Simulation summary

CePdGa6 in P4/mmm, (102) slab by RPBE → DFT-RPBE CH3 adsorption energy 0.80 eV
Mn5Ga in Cmmm, (131) slab, slab: large by RPBE (remark: relaxed again to a c axis 7% shorter than its try's) → DFT-RPBE CH3 adsorption energy 0.42 eV
NiAs-type ScTe in P63/mmc, (10-10) surface by RPBE → DFT-RPBE CH3 adsorption energy 0.44 eV
Gd2Ni2In in Cmmm, (001) slab by RPBE → DFT-RPBE CH3 adsorption energy 0.34 eV
Tb4Zn5Ge6 in Cmc21 by RPBE → DFT-RPBE CH3 adsorption energy 0.23 eV
LaIrSi3 in I4mm, (110) slab by RPBE → DFT-RPBE CH3 adsorption energy 0.20 eV
Sr2Pt7In12 in P-6, (21-31) slab by RPBE → DFT-RPBE CH3 adsorption energy 0.74 eV